Computed values

compound & symmetry & case & theory & remark & highest Γ-point phonon frequency [cm-1] \\
\hline
hexagonal RbZn5 & #191 & - & DFT-PBEsol & without LO-TO splitting & 194 \\
Al3P2Bi & P-4m2 & - & PET-MAD-S 1.6 (machine-learned potential) & without LO-TO splitting & 445 \\
monoclinic YLu3C2F4 & #8 & - & DFT-r2SCAN & without LO-TO splitting & 616 \\
orthorhombic K3TaS2Se2 & #42 & constrained to the Rb3TaS2Se2 lattice & DFT-r2SCAN & without LO-TO splitting & 426 \\
monoclinic In3GaAlAs5 & #8 & constrained to the In3GaAlP5 lattice & PET-OMat-S+D3(BJ) (machine-learned potential) & without LO-TO splitting & 402 \\
NS2O & P-1 & - & rVV10 & without LO-TO splitting & 1103 \\
rhombohedral Hf2Cr3Mn & #166 & - & HISS & without LO-TO splitting & 352 \\
trigonal KIrSe2 & #164 & - & SevenNet-l3i5 (machine-learned potential) & without LO-TO splitting & 201 \\
monoclinic Al5N3As2 & #8 & - & MACE-MPA-0 (machine-learned potential) & doubtful: it relaxed to a cell whose proportions differ from the given one's by over 8%; without LO-TO splitting & 634 \\
triclinic NaAgHgGeSSe3 & #1 & biaxially strained by +2% in the (010) plane, cell otherwise fixed & PET-OMat-S (machine-learned potential) & without LO-TO splitting & 326 \\
Rb2NaRhI4Br2 & C2/m & - & DFT-PBEsol & without LO-TO splitting & 244 \\
tetragonal CsZnAs & #129 & - & PET-OMAD-S (machine-learned potential) & without LO-TO splitting & 207 \\
tetragonal Ni2CuGa & #123 & applied [110]–[001] shear of +2.25% & DFT-r2SCAN & without LO-TO splitting & 281 \\
trigonal Ti3TaAl2C2 & #156 & - & DFT-PBEsol & without LO-TO splitting & 683 \\
hexagonal ScPt2Zn3 & #191 & - & N12 & without LO-TO splitting & 296 \\
hexagonal NaZnP & #194 & - & DFT-r2SCAN & without LO-TO splitting & 345 \\